Computed values

With r2SCAN, we obtain for tetragonal SnCuMg2 (No. 123) a phonon-limited basal-plane resistivity at 300 K of 7.917 μΩ-cm, a c-axis resistivity due to electron-phonon scattering at 300 K of 9.540 μΩ-cm, an electron-phonon coupling strength λ of 0.505 and a mean free path le of conduction electrons at 300 K of 10.84 nm.
With r2SCAN, we obtain for WCu3 (P63/mmc) (on the lattice of WIr3) a phonon-limited basal-plane resistivity at 300 K of 90.54 μΩ-cm, a c-axis resistivity due to electron-phonon scattering at 300 K of 67.61 μΩ-cm, an electron-phonon coupling strength λ of 0.490 and a mean free path le of conduction electrons at 300 K of 2.596 nm.
Calculations on Co2AlSi2 (P-3m1) with r2SCAN yield a phonon-limited basal-plane resistivity at 300 K of 7.452 μΩ-cm, a c-axis resistivity due to electron-phonon scattering at 300 K of 10.96 μΩ-cm, an electron-phonon coupling strength λ of 0.164 and a mean free path le of conduction electrons at 300 K of 18.35 nm.
With r2SCAN, we obtain for Ru2Ni (I4/mmm) (on the lattice of Ru2Pt) a phonon-limited basal-plane resistivity at 300 K of 12.95 μΩ-cm, a c-axis resistivity due to electron-phonon scattering at 300 K of 20.89 μΩ-cm, an electron-phonon coupling strength λ of 0.519 and a mean free path le of conduction electrons at 300 K of 4.203 nm.